DFT results

- dimer-reconstructed Si(100)-(2×1) surface with each dimer atom capped by one H, etch step (*Si)2Si(OH)2 + HF(g) → (*Si)SiF(OH)2 + *SiH (HF breaking the Si-Si back bond; once the site has reacted with 1 H2O), surface unit cell of 1.18 nm²: RPBE//r2SCAN+rVV10 (remark: not checked against measurements) adsorption energy of the unreacted molecule (negative = exothermic) -0.07 eV, reaction energy from the separated reactants to the product -0.76 eV
- monoclinic (P21/c) ZrO2 with La on 6.25% of the cation sites, Si on 3.12% of the cation sites and compensating vacancies on 1.56% of the O sites, stress-free, one quasi-random Zr29La2SiO63 cell: r2SCAN+rVV10 (remark: the monoclinic phase is strongly distorted) mean static dielectric constant at fixed strain 20.6, smallest principal component of the clamped static dielectric tensor 17.4, median principal value of the static relative permittivity tensor, constant strain 20.7, highest principal static relative permittivity at constant strain 23.5
- low-density amorphous InGaZnO₄ (4.75 g/cm³), O atom (bonded to 2 In and 2 Zn; 3.39 Å from the defect) at an O vacancy (charge 0; the missing O was bonded to 3 In; nearest metals In at 1.8 Å, In at 1.9 Å, In at 2.3 Å, Ga at 3.2 Å and Zn at 3.6 Å): r²SCAN (remark: such values missed their lab check; a learned potential made the glass) C_Q (e²qQ/h) of ¹⁷O -2.79 MHz, quadrupolar asymmetry parameter ηQ 0.49
- amorphous SiO2 with 4.1 OH per nm², reaction O-H* + Hf(OiPr)4 → O-Hf(OiPr)3* + iPrOH (Hf(OiPr)4 = tetraisopropoxohafnium) at a full inhibitor layer of acetic acid (bound by AcOH + OH* → C2H3O2* + H2O; 3.4 per nm²), 1.45 nm² cell: HSE06-D3(BJ)//r2SCAN+rVV10 (remark: not checked against measurements; one patch of a glass that a learned potential made; the separated products may be too high; the slab has a lower form) ΔEr for non-interacting reactants going to non-interacting products -0.66 eV
- Y-doped ferroelectric orthorhombic HfO₂ (Pca2_1) with 12.5% of the cations substituted, the dopants clustered on neighboring sites and charge-compensating vacancies on 3.12% of the O sites, at zero stress, Hf₂₈Y₄O₆₂ supercell without domain walls, tensor axes: 1 long axis, 3 along P (P = 0 in fluorite): LDA (remark: not checked against measurements) C44 78 GPa, C55 71 GPa, C66 104 GPa
- aqueous reaction of HF with Ge(OH)₃-NH₂ (a model cluster for the oxidised surface of germanium nitride) that breaks the Ge–N bond, microsolvated by 3 extra waters, 1 mol/L etchant, associative route: ωB97M-V/SMD//B3LYP-D4 (remark: this method missed its lab check; a structure keeps a stray imaginary mode) gas-phase electronic contribution to the activation free energy at 25 °C 82.6 kJ/mol, continuum solvation component of the Gibbs free energy barrier at 25 °C -29.4 kJ/mol, ΔZPVE term in ΔG‡ (25 °C) -11.9 kJ/mol, thermal enthalpy contribution to ΔG‡ at 25 °C 3.5 kJ/mol, −TΔ‡S (25 °C) -9.2 kJ/mol
- monoclinic hafnium oxide, Na replacing Hf (Na_Hf), total magnetization (μB): 3 for q = +2, 2 for q = +1: HSE (remark: the spin is unsure; the same atoms are lower as another defect; from an extrapolated curve; such values missed their lab check) structural relaxation energy of the q = +2 state from the atomic positions of the q = +1 state 1.05 eV, Huang–Rhys S of the final charge state +2 after a vertical transition at the geometry of charge state +1 32
- gas-phase reaction e + Fe(CO)₃(PH₃) → CO⁺ + Fe(CO)₂(PH₃) + 2e: ωB97M-V//ωB97X-D3(BJ) (remark: not checked against measurements; the double hybrid and the other functionals disagree; a ground state's spin is unsure) thermochemical threshold at 0 K 15.62 eV
- copper in Fm-3m, unsupported (100) film with a thickness of 2.32 nm, made, 13-atomic-layer film with current flowing along [011] at 300 K: RPBE on rescaled r2SCAN geometries (remark: not checked against measurements) ballistic-limit G/W 33.9 G₀/nm, ballistic Landauer conductance per cross-sectional area G/A 1.10 ×10¹⁵ S/m², ballistic conductance per unit area normalised by its bulk value 0.984, ratio of electrical conductivity to that of the bulk for a common constant relaxation time 0.944
- gas-phase reaction of PtCl₂(CO)₂ with SiH₂Cl₂ giving the oxidative-addition product PtH(SiHCl₂)Cl₂(CO)₂: ωB97X-D3(BJ) Hirshfeld partial charge on Pt in the reaction product 0.34 e
- gaseous ZrCp(NH2)3, name: triamido(cyclopentadienyl)zirconium: ωB97M-V//ωB97X-D3(BJ) (remark: not checked against measurements) vertical IP 8.58 eV, adiabatic ionisation energy 7.82 eV
- single Y atom on freestanding 1T-PtSe₂ monolayer with one Se vacancy in the top Se layer: HSE06+rVV10 on r2SCAN+rVV10 geometries (remark: the same calculation in r2SCAN+rVV10 missed its lab check; a lower state that displaces an atom of the sheet isn't counted) −ΔE_ads at the most stable site, relative to the free atom 6.88 eV, energy of the lowest-energy site referenced to the adatom on the pristine sheet -2.13 eV
- tantalum nitride in P-6m2, WC-type, [2-1-10] tension under a constant hydrostatic pressure of 4 GPa, other stress components relaxed, stress and strain relative to the hydrostatic state: r²SCAN lowest phonon frequency at 20% tensile strain (small-supercell wavevectors, translational modes excluded, negative if imaginary) 1.85 THz
- bare Ru(0001), tricarbonyl(trimethylenemethane)ruthenium adsorbed on a full inhibitor layer of aniline (bound by aniline → C6H6N* + ½ H2; 1.9 per nm²), 1.57 nm² cell: rev-vdW-DF2//r2SCAN+rVV10 (remark: not checked against measurements) non-dissociative adsorption energy (negative if bound) -3.33 eV
- NiSi in Pnma, Cl migration by the interstitial mechanism, at rest Cl takes a site of Si and pushes that atom out, in the fastest direction, along [010], under 1 bar each of HCl and H2, as if the solution stayed dilute and no compound formed: r2SCAN + harmonic transition-state theory (remark: not checked against measurements; the small cell strains the interstitial, raising its energy; the small cell strains the saddle, raising its energy; one saddle of the network is mostly a move of host atoms, with an assumed prefactor; an unconverged hop may be higher; a lower path may have been missed; reaching this path from the most stable site may cost more) log₁₀ of the permeability Φ (atoms m⁻¹ s⁻¹) at 100 °C -81.1, log₁₀ of the permeability Φ (atoms m⁻¹ s⁻¹) at 400 °C -37.2, log₁₀ of the permeability Φ (atoms m⁻¹ s⁻¹) at 800 °C -16.8
- bond scission in MoO(HCl)NCl₃* to give MoONCl₃* and HCl* on a β-Mo₂N(001) slab terminated by Mo and N atoms: harmonic transition-state theory on rev-vdW-DF2 (remark: this method missed its lab check on barriers; a lower minimum than the products' lies just after the saddle; only an estimate, as no saddle converged) log10 of the reverse rate constant in s⁻¹ at 300 °C, per site at unit coverages 9.2
- sapphire (alumina), Co interstitial defect (Coᵢ), lowest-energy configuration for each charge state: DD-r2SCAN (remark: not checked against measurements) relaxation volume of the defect with charge +1, electron chemical potential at the VBM 9.9 Å3, relaxation volume for q = +1, EF at the CBM 17.9 Å3
- cobalt disilicide in Fm-3m, CaF2-type, tensile loading along [111] at a fixed hydrostatic tensile stress of 2 GPa, remaining stresses relaxed, σ and ε referenced to the hydrostatic state: r²SCAN (remark: the structure may change to another form before the highest stress) smallest Christoffel matrix eigenvalue ρv² over all directions at 17.5% tensile strain 32.4 GPa, smallest Christoffel matrix eigenvalue ρv² over all directions at 22.5% tensile strain 32.4 GPa
- gaseous SiHMe2, name: hydridodimethylsilicon: r2SCAN-D4//ωB97X-D3(BJ) (remark: this method's mean absolute error is over its lab check's limit) adiabatic EA 0.77 eV
- the gas-phase reaction YCp3 + HF → YCp2F + CpH: PBE0-D3(BJ) (remark: not checked against measurements; the reactants first form a complex; the barrier from the reactants' complex may be much higher) one-step barrier height in enthalpy at 298 K with respect to the free reactants -33.3 kJ/mol, entropic term ΔS‡ of the one-step barrier at 298 K and 1 bar, measured from separated reactants -125 J/(mol K)
- gas-phase dissociation Mg(NEtMe)(OH) → Mg(OH) + NEtMe: ωB97M-V//ωB97X-D3(BJ) (remark: not checked against measurements) D_0 2.96 eV
- surface-bound SiF₄ on silicon-terminated Mo₃Si(110): optB88-vdW//rev-vdW-DF2 (remark: the same calculation in rev-vdW-DF2 missed its lab check on binding energies) ΔG_ads (harmonic approximation, 200 °C, 10 Pa) 0.78 eV, ΔG_ads (harmonic approximation, 300 °C, 10 Pa) 0.99 eV, ΔG_ads (harmonic approximation, 400 °C, 10 Pa) 1.20 eV
- monolayer HfS2 on a polar monolayer of CuInP2S6, √3×√3 on 1×1 cells, rotated by 30°, the polar layer strained to fit, the polar layer's dipole towards HfS2, which lies on its side with the Cu: rev-vdW-DF2 (remark: not checked against measurements) calculated bandgap energy 0.80 eV
- 4H-silicon carbide, W interstitial defect (Wᵢ), 4H polytype, charge +3, spin 1/2, about Cs symmetry, nucleus: Si with 4 C at 1.77 to 2.04 Å and 1 W at 2.33 Å, 2.33 Å from the atom with the most spin, mean of 2 alike: HSE N↑ − N↓ in the atom's Voronoi cell 0.032 electrons, Ns↑ − Ns↓ in the atom's PAW sphere -0.002 electrons, d-orbital spin population in the atom's PAW sphere 0.016 electrons